Calculated properties

## AgSi2Sb2As (Cc)
DFT (r2SCAN) results
E_form: 0.1 eV per atom

## LaCuGeI (R-3m)
rev-vdW-DF2 results
N(E) within ~0.2 eV of EF: 0.516 states/eV per atom

## AgAlSiSe4 (I-4)
DFT (r2SCAN) results
hole conductivity effective mass (directional harmonic mean): 0.922 mₑ

## N (Pa-3)
rev-vdW-DF2 results
volume: 21 Å3/atom

## ordered Sc2SiTe0.25Se0.75 (R-3m)
WC results
remark: doubtful: it includes the strain energy of another functional's geometry
E_form: -1.2 eV per atom

## Ta2VS2Se4 (P3m1)
r2SCAN+rVV10 results
remark: doubtful: the cells may be in different spin or electronic states, so their differences needn't come from the stated change
net magnetic moment μ: 0.1 Bohr magnetons per atom

## Cu2HgSiSTe3 (Cm)
DFT (r2SCAN) results
Hill-averaged shear modulus GH: 24.07 GPa
VRH-averaged elastic modulus E: 62.86 GPa
Poisson's ratio (Hill): 0.306
polycrystalline longitudinal sound velocity: 3.717 km s⁻¹
aggregate shear-wave velocity VS: 1.967 km s⁻¹

## ZrNbSi (P-62m)
DFT (r2SCAN) results
E_form: -0.7 eV per atom

## URuGa5 (P4/mmm), +2.4% shear strain between [110] and [001]
DFT (r2SCAN) results
remark: not the ground state
net magnetic moment μ: 0.3 Bohr magnetons per atom

## YPt2Ge2 (P4/nmm), 6 GPa
HISS+SOC results
calculated energy gap: 0.0 eV

## Hf7P3 (P63mc)
DFT (r2SCAN) results
crystal density: 12.01 g/cm^3
mean distance to the closest neighbouring atom: 2.608 Å
length of lattice vector a: 9.004 Å
lattice constant c: 5.288 Å
mean distance between the Hf site and its first-shell neighbors: 2.632 Å

## Fe2Co9Pd (P3m1), uniaxial ε_[0001] = +2%, ε⊥ = 0
DFT-PBEsol results
net magnetic moment μ: 1.7 Bohr magnetons per atom

## ordered Sc0.75In0.25N (C2/c), ε_biax = +3% in the (001) plane
DFT (r2SCAN) results
electron band mass: 0.44 mₑ

## MgHg2S3 (Cc)
SevenNet-0 (machine-learned potential) results
E_form: -0.5 eV per atom

## W11Ru (Immm)
DFT-PBEsol results
volume: 16 Å3/atom

## Co5Pd2 (C2/m)
DFT-PBEsol results
N(E) within ~0.2 eV of EF: 0.965 states/eV per atom
spin polarisation of the electronic states near the Fermi level: -73.03 %
largest atomic spin magnetic moment: 1.800 μ_B

## Cd4Se3Te (Cm)
HSE06@PBE results
calculated energy gap: 1.1 eV

## ordered Ga0.4Sc0.6N (C2/m), +3% equibiaxial strain in (010), other strain components zero
DFT (r2SCAN) results
remark: doubtful: two programs disagree under PBEsol
E(ε) − E(0): 27.93 meV per atom

## AgMnSi (P4/nmm)
rVV10 results
net magnetic moment μ: 0.7 Bohr magnetons per atom

## HfAlGe (Cmcm), -0.75% biaxial strain in the (001) plane
SOGGA results
N(E) within ~0.2 eV of EF: 0.430 states/eV per atom
E(ε) − E(0): 1.034 meV per atom
average in-plane stress (tensile positive): -1.138 GPa

## CoNiCu4Al4 (Cm), 3 GPa
DFT (r2SCAN) results
N(E) within ~0.2 eV of EF: 0.502 states/eV per atom

## GdCoPb5 (P4/mmm)
PBEsol+U+SOC results
net magnetic moment μ: 1.1 Bohr magnetons per atom

## ordered Ta0.25Nb0.75W0.5Mo1.5 (Immm), 3 GPa
DFT (r2SCAN) results
volume: 16 Å3/atom

## Ca2TiO4 (I4/mmm)
DFT (r2SCAN) results
remark: doubtful: two programs disagree under PBEsol
volume: 12 Å3/atom

## ZrAu3 (Pmmn), ε_biax = +1.5% in the (010) plane
MACE-MPA-0 (machine-learned potential) results
E(ε) − E(0): 4.432 meV per atom
average in-plane stress (tensile positive): 2.582 GPa

## IrNi3Pt6Al2 (P3m1)
r2SCAN+rVV10 results
E_form: -0.2 eV per atom

## ZrV2N (Cmmm), 5 GPa
revTPSS results
calculated energy gap: 0.0 eV

## Fe3Pb4 (C2/m)
PET-OMat-S (machine-learned potential) results
volume: 22 Å3/atom

## Cd6Cu (R-3)
SevenNet-l3i5 (machine-learned potential) results
volume: 21 Å3/atom

## MgAgZn2Se4 (Fmm2)
hybrid DFT (HSE06) results
N(E) within ~0.4 eV of EF: 0.446 states/eV per atom

## HfCr3N2 (P4mm)
rSCAN results
remark: doubtful: it includes the strain energy of another functional's geometry
E_form: -0.9 eV per atom

## Cd5MgSTe5 (Pmm2)
GW (G0W0 from HSE06) results
calculated lowest direct band-gap energy E_dir: 2.021 eV
median photon energy of the optical transitions: 5.670 eV